A Ba atom occupying a Na lattice site in Bi1 F6 Na1 [R-3] (1-in-4 replacement) was studied in r²SCAN+D3(BJ), where its maximum local spin moment equals 0.056 μ_B. A Br atom occupying a Te lattice site in Hf6 Ni1 Te2 [P31m] (1-in-6 replacement) was studied in DFT-r2SCAN, where its DOS within ~0.4 eV of EF equals 0.620 states/eV per atom. Within DFT-PBEsol, YGe2TaO8 [I-4m2] is found to have a hole effective mass mh* harmonically averaged over directions of 2.581 m_e, a Hill-averaged shear modulus GH of 84.40 GPa, a VRH-averaged elastic modulus E of 221.9 GPa, a C11 of 356.4 GPa, a C12 of 68.80 GPa and a C13 of 130.9 GPa. Within DSH, scheelite-type PbMoO4 is found to have a computed E_gap of 4.35 eV. The (010) surface of Hf3PTe3 [P21/m] (3.8 Å film) was studied in DFT-PBEsol, where its E_surf equals 0.95 J m⁻². Within rev-vdW-DF2, Co4 Ga1 Sc5 [P4/mmm] (remark: doubtful) is found to have a magnetic moment of 0.08 μ_B/atom. A neutral Te-on-Hg antisite defect in Cs1 Hg1 Rb1 Te1 [F-43m] (32-atom host supercell) was studied in DFT-HSE06, where its computed largest eigenvalue gap in the neighborhood of the Fermi level equals 1.738 eV, its net magnetic moment of the simulation cell (spin only) equals 2 μ_B and its maximum local spin moment equals 0.907 μ_B. Within N12, Cu3 Mn1 Pd4 [P4/mmm] (remark: not the ground state) is found to have a DOS within ~0.4 eV of EF of 0.400 states/eV per atom, a degree of spin polarisation around EF of 5.15 % and a maximum local spin moment of 3.800 μ_B. Within vdW-DF3-opt2, a (100) slab of Al3 Cu8 [C2/m] (d_slab = 4.0 Å) is found to have a work function φ of 4.71 eV. Within DFT-r2SCAN, a (100) slab of Hf2 Ir1 [I4/mmm] (d_slab = 6.5 Å) is found to have a DOS within ~0.2 eV of EF of 0.987 states/eV per atom. Within DFT-PBEsol, a (010) slab of C3 Ge1 Si3 Sn1 [Amm2] (d_slab = 13.8 Å) is found to have a computed E_gap of 0.00 eV. Within r²SCAN+rVV10, a (001) slab of Ni1 O5 Ti2 [Cmcm] (d_slab = 4.9 Å) is found to have an electron affinity of 3.09 eV.